Simulation summary

PET-OMat-S (machine-learned potential) predicts that Lu4Te3S4 in C2/m has a shear modulus (Hill average) of 22.76 GPa, a Young's modulus (Hill average) of 59.92 GPa, a Poisson's ratio (Hill average) of 0.316, a longitudinal speed of sound in a polycrystal of 3.497 km/s, a transverse speed of sound in a polycrystal of 1.813 km/s and an elastic Debye temperature of 202.9 K.
DFT-PBEsol predicts that cubic AgAsBaSr in F-43m has a shear modulus (Hill average) of 24.07 GPa, a Young's modulus (Hill average) of 59.99 GPa, an elastic constant C11 of 78.07 GPa, an elastic constant C12 of 20.03 GPa, an elastic constant C44 of 21.24 GPa and a median energy of the optical transitions of 0.869 eV.
PET-OMat-S (machine-learned potential) predicts that cubic CdS4Sn3 in Pm-3m (fixed Sn3ZnS4 cell) has a shear modulus (Hill average) of 26.11 GPa, a Young's modulus (Hill average) of 69.27 GPa, an elastic constant C11 of 148.4 GPa, an elastic constant C12 of 25.53 GPa, an elastic constant C44 of 13.46 GPa and a Poisson's ratio (Hill average) of 0.326.
SevenNet-0 (machine-learned potential) predicts that rhombohedral GdNdO2 in R-3m has a shear modulus (Hill average) of 45.50 GPa, a Young's modulus (Hill average) of 119.5 GPa, an elastic constant C11 of 184.9 GPa, an elastic constant C12 of 100.7 GPa, an elastic constant C13 of 70.30 GPa and an elastic constant C33 of 132.8 GPa.
PET-OMAD-S (machine-learned potential) predicts that tetragonal AgAlSe4Zr in I-4 has a shear modulus (Hill average) of 9.08 GPa, a Young's modulus (Hill average) of 24.23 GPa, an elastic constant C11 of 32.11 GPa, an elastic constant C12 of 13.82 GPa, an elastic constant C13 of 25.00 GPa and an elastic constant C33 of 43.43 GPa.
MACE-MPA-0 (machine-learned potential) predicts that orthorhombic AlIr6Ti5 in Immm has a shear modulus (Hill average) of 95.21 GPa, a Young's modulus (Hill average) of 252.3 GPa, a Poisson's ratio (Hill average) of 0.325, a longitudinal speed of sound in a polycrystal of 5.253 km/s, a transverse speed of sound in a polycrystal of 2.675 km/s and an elastic Debye temperature of 363.8 K.
PET-OMAD-S (machine-learned potential) predicts that monoclinic AgAlS4Si in C2 has a shear modulus (Hill average) of 16.83 GPa, a Young's modulus (Hill average) of 44.37 GPa, a Poisson's ratio (Hill average) of 0.318, a longitudinal speed of sound in a polycrystal of 4.412 km/s, a transverse speed of sound in a polycrystal of 2.280 km/s and an elastic Debye temperature of 274.0 K.
PET-OMat-S (machine-learned potential) predicts that cubic CuZnZr6 in Pm-3 has a shear modulus (Hill average) of 42.81 GPa, a Young's modulus (Hill average) of 111.5 GPa, an elastic constant C11 of 192.0 GPa, an elastic constant C12 of 44.53 GPa, an elastic constant C44 of 29.26 GPa and a Poisson's ratio (Hill average) of 0.302.
PET-OMat-S (machine-learned potential) predicts that RuNi5Cu2 in P-6m2 has a shear modulus (Hill average) of 71.31 GPa, a Young's modulus (Hill average) of 190.6 GPa, an elastic constant C11 of 309.2 GPa, an elastic constant C12 of 162.7 GPa, an elastic constant C13 of 120.6 GPa and an elastic constant C33 of 322.9 GPa.
MACE-MPA-0+D3(BJ) (machine-learned potential) predicts that ZnTiO3 in Pnma has a shear modulus (Hill average) of 89.89 GPa, a Young's modulus (Hill average) of 233.7 GPa, a Poisson's ratio (Hill average) of 0.300, a longitudinal speed of sound in a polycrystal of 7.680 km/s, a transverse speed of sound in a polycrystal of 4.106 km/s and an elastic Debye temperature of 632.9 K.
SevenNet-0 (machine-learned potential) predicts that orthorhombic CuNb3 in Cmmm (fixed V3Cu cell) (remark: doubtful: it relaxed to a cell whose proportions differ from the given one's by over 8%) has a shear modulus (Hill average) of 57.14 GPa, a Young's modulus (Hill average) of 164.9 GPa, a Poisson's ratio (Hill average) of 0.443, a longitudinal speed of sound in a polycrystal of 7.209 km/s, a transverse speed of sound in a polycrystal of 2.311 km/s and an elastic Debye temperature of 330.8 K.
EAM (force field) predicts that cubic Al (aluminum) in Pm-3n has a shear modulus (Hill average) of 50.11 GPa, a Young's modulus (Hill average) of 130.2 GPa, an elastic constant C11 of 204.8 GPa, an elastic constant C12 of 59.66 GPa, an elastic constant C44 of 38.95 GPa and a Poisson's ratio (Hill average) of 0.299. Experiment gives Al (Fm-3m) a shear modulus of 26 GPa (typical value), a Young's modulus of 70.3 GPa (293 K) and a Poisson's ratio of 0.35 (refined aluminium).